Computed values

crystal & space group & case & theory & conduction band minimum below the vacuum level [eV] \\
\hline
GaAlAsBi(11-20) slab & R3m & film 8.6 angstroms in thickness & PBE+D3(BJ) & 3.86 \\
MnBi2Te4 & R-3m & sheet, 2 layers & vdW-DF-C09 & 4.11 \\
InTaS2Se2 & P21/c & (001) surface, 9.5 Å film & DFT-r2SCAN & 4.66 \\
PbSbS2Br(100) slab & C2/m & film 20.5 angstroms in thickness & WC & 4.12 \\